First-principles data

[vdW-DF-cx] hexagonal Ti3SiC2 in #194: polycrystalline shear modulus G = 147 GPa, isotropic modulus of elasticity E = 352 GPa, Poisson's ratio of a randomly oriented polycrystal = 0.198, elastic modulus C11 = 380 GPa, elastic modulus C12 = 92.9 GPa, elastic modulus C13 = 109 GPa [measured: shear modulus 139 GPa, Young's modulus 320 GPa (312 MAX phase, ceramic, approximate), Poisson's ratio 0.2 (298 K)]
[PBE+D3] cubic RhSb3 in #204: polycrystalline shear modulus G = 55.0 GPa, isotropic modulus of elasticity E = 139 GPa, Poisson's ratio of a randomly oriented polycrystal = 0.263, elastic modulus C11 = 189 GPa, elastic modulus C12 = 52.2 GPa, elastic modulus C13 = 52.2 GPa
[HSE06+D3] huntite-type GdFe3(BO3)4: polycrystalline shear modulus G = 60.7 GPa, isotropic modulus of elasticity E = 164 GPa, Poisson's ratio of a randomly oriented polycrystal = 0.354, elastic modulus C11 = 350 GPa, elastic modulus C12 = 197 GPa, elastic modulus C13 = 114 GPa
[PBE+D3] antifluorite Be2C: polycrystalline shear modulus G = 252 GPa, isotropic modulus of elasticity E = 543 GPa, Poisson's ratio of a randomly oriented polycrystal = 0.0772, elastic modulus C11 = 603 GPa, elastic modulus C12 = 19.4 GPa, elastic modulus C13 = 19.4 GPa [measured: Young's modulus 350 GPa (cubic, 293 K), Poisson's ratio 0.1]